Computed values

At the PBEsol on HSE06 geometries level, B on Al's site next to C on N's site in wurtzite AlN (space group P63mc) (charge +2, spin 1/2, about Cs symmetry, nucleus: B with 2 N at 1.50 to 1.51 Å and 1 C at 1.54 Å, part of the defect, 1.54 Å from the atom with the most spin) shows an isotropic hyperfine parameter a for ¹¹B of -18.2 MHz, a b(¹¹B) (A∥ = a + 2b) of 1.78 MHz, a C$_{Q}$(¹¹B) of 4.18 MHz and a Voronoi spin population of the atom of -0.001 electrons. According to r2SCAN on HSE06 geometries, the (N$_{B}$–V$_{B}$) defect complex in h-BN (space group P6$_{3}$/mmc, No. 194) (at the measured lattice, charge -2, spin 1/2, about C1 symmetry, nucleus: B with 3 N at 1.43 to 1.47 Å, 2.46 Å from the atom with the most spin) (remark: in a test radical the isotropic part was over 25% off the all-electron value) has an isotropic hyperfine parameter a for ¹¹B of -2.15 MHz and a b(¹¹B) (A∥ = a + 2b) of 0.59 MHz. According to PBEsol on HSE06 geometries, the (B$_{Si}$–Li$_{i}$) defect complex in α-quartz SiO$_{2}$ (space group P3$_{2}$21, No. 154) (charge +1, spin 1/2, about C1 symmetry, nucleus: B with 3 O at 1.35 to 1.41 Å, part of the defect, 2.49 Å from the atom with the most spin) has an isotropic hyperfine parameter a for ¹¹B of -1.13 MHz, a b(¹¹B) (A∥ = a + 2b) of 0.85 MHz, a C$_{Q}$(¹¹B) of 3.22 MHz and a Voronoi spin population of the atom of -0.003 electrons. At the DD-PBE0 on HSE06 geometries level, B on C's site next to O on C's site in C (space group Fd-3m) (charge 0, spin 1/2, about Cs symmetry, nucleus: B with 3 C at 1.56 to 1.58 Å and 1 O at 1.58 Å, part of the defect, 2.81 Å from the atom with the most spin) shows an isotropic hyperfine parameter a for ¹¹B of 0.21 MHz, a b(¹¹B) (A∥ = a + 2b) of 1.18 MHz, a C$_{Q}$(¹¹B) of 3.52 MHz and a Voronoi spin population of the atom of 0.003 electrons.